amorphous Ga-Zn mixed oxide with a molar Ga-to-Zn ratio of 2:1, O atom (bonded to 3 Ga; 3.85 Å from the defect) at interstitial H (charge -1; as H on metal; nearest metals Ga at 1.6 Å, Ga at 2.0 Å, Ga at 2.5 Å, Ga at 3.1 Å and Zn at 3.4 Å) | r2SCAN meta-GGA (remark: such values missed their lab check; a learned potential made the glass; usually not the lowest form at this charge) | ¹⁷O NMR quadrupolar coupling parameter C_Q 5.76 MHz | electric field gradient asymmetry parameter 0.06
amorphous In-Ga-Zn-O (In:Ga:Zn = 2:1:3), O atom (bonded to 3 In and 1 Zn; 2.72 Å from the defect) at an O vacancy (charge +2; the missing O was bonded to 2 In and 2 Zn; nearest metals In at 2.3 Å, In at 2.6 Å, Zn at 2.7 Å, Zn at 3.0 Å and Zn at 3.1 Å) | HSE06 on r2SCAN geometries (remark: such values missed their lab check; a learned potential made the glass) | ¹⁷O NMR quadrupolar coupling parameter C_Q 2.38 MHz
amorphous In-Zn mixed oxide with a molar In-to-Zn ratio of 1:5, O atom (bonded to 4 Zn; 2.65 Å from the defect) at an O vacancy with one H 3.5 Å away (charge -1; as H on metal; the missing O was bonded to 1 In and 3 Zn; the metals nearest to the vacant site are In at 1.6 Å, Zn at 1.9 Å, Zn at 2.6 Å, Zn at 2.6 Å and Zn at 3.0 Å) | r2SCAN meta-GGA (remark: such values missed their lab check; a learned potential made the glass; metals trap two of the electrons, and in HSE06 such forms are almost never as stable as charge +1; includes a lasting rearrangement of the glass) | ¹⁷O NMR quadrupolar coupling parameter C_Q 2.63 MHz | electric field gradient asymmetry parameter 0.36
amorphous In-Ga-Zn oxide (In:Ga:Zn = 1:3:6), O atom (bonded to 4 Zn; to 5 Zn without the defect; 2.79 Å from the defect) at an O vacancy (charge +2; the missing O was bonded to 1 Ga and 3 Zn; nearest metals Zn at 2.0 Å, Zn at 2.1 Å, Zn at 2.1 Å, Ga at 2.5 Å and Zn at 3.2 Å) | r2SCAN meta-GGA (remark: such values missed their lab check; a learned potential made the glass) | ¹⁷O NMR quadrupolar coupling parameter C_Q 3.33 MHz | electric field gradient asymmetry parameter 0.81